Computed values

C_O with added H near the a-SiO2/a-InGaZnO4 interface, d_int = 1.2 Å (in a-SiO2, from interface #1) by hybrid DFT (HSE06) (remark: one site in one model; the passivant doesn't stay bonded at the defect; the defect moves or rebonds away from this site; this method missed its lab check) => isotropic In-115 hyperfine coupling of the atom with the most spin (charge state +4) 10125.3 MHz